| formula | space group | method | remark | result |
|---|---|---|---|---|
| La3IrSb | Pnma | r2SCAN+rVV10 | - | La-5d N(E_F) per eV per La atom 0.97; La-4f N(E_F) per eV per La atom 0.098; Ir-5d N(E_F) per eV per Ir atom 0.14; Sb-5s N(E_F) per eV per Sb atom 0.012; Sb-5p N(E_F) per eV per Sb atom 0.14 |
| Y2NiPt4Ge3 | P-4m2 | DFT (r2SCAN) | elastically unstable | mass per unit volume 11.5 g/cc |
| Ba4AgGaS6 | P21/c | r2SCAN+rVV10 | - | average electron effective mass 0.54 m0 |
| Hf (hafnium) | P63/mmc | DFT (r2SCAN) | - | average volume per atom 22.5 Å³/atom |
| Na2BeSiS4 | I-4 | r2SCAN with spin–orbit coupling | - | spin-splitting energy ΔE (VB) 0.00 meV; CB spin splitting 0.00 meV |
| Pt6Ge2Si | P-62m | DFT (r2SCAN) | - | abs. cross section per particle volume (small sphere in water, 400–700 nm) 13 μm²/μm³; abs. cross section per particle volume (small sphere in water, 700–1350 nm) 3.7 μm²/μm³ |
| Tb4Co2C3 | P2/m | DFT (r2SCAN) | - | average volume per atom 17.9 Å³/atom |
| CdIBr | P3m1 | r2SCAN with spin–orbit coupling | - | spin-splitting energy ΔE (VB) 0.00 meV; CB spin splitting 0.00 meV; conduction band spin splitting parameter α_c 0.22 eV Å |